Computed values

Ag16PbMg7O32 [I-4, no. 82], without spin polarization
functional: DFT (r2SCAN)
cell volume per atom: 11.6 Å³/atom